Q: What does r2SCAN give for the (101) face of aragonite-type NdBO3 (remark: 4f levels left out)?
A: The ionization potential is 5.73 eV.

Task: estimate the r2SCAN result for the (114) surface of Be3SiP2Se2 (P-4m2).
Answer: ionization potential 5.97 eV

Q: What does r2SCAN+U give for the (001) face of monoclinic RbNi2CoO6 (C2/m) (nonmagnetic calculation)?
A: The ionization potential is 3.23 eV.

Q: What does r2SCAN give for the (110) face of cubic Y2Pd2O7 (Fd-3m)?
A: The ionization potential is 3.76 eV.